According to r2SCAN meta-GGA, the fcc Cu Σ7(111) twist GB with a solute B atom (one impurity atom per 1.16 nm²) (remark: only its sign was checked against measurements) has a Rice-Wang change in the work of separation per solute atom (negative if embrittling) (solute at its most stable site on either fracture surface) of 0.25 eV and a change in the work of separation per area (solute at its most stable site on either fracture surface) of 0.03 J/m².